DFT results

m-HfO2, point defect Cd_Hf, total magnetization (μB): 2 for q = +2, 1 for q = +1; r²SCAN (remark: the same atoms are lower as another defect; one charge would lose its carrier to a band; depends on the cell's size); mass-weighted atomic displacement between the relaxed +2 and +1 charge states 0.66 amu^½ Å; maximum displacement of any atom between the q = +2 and q = +1 geometries 0.02 Å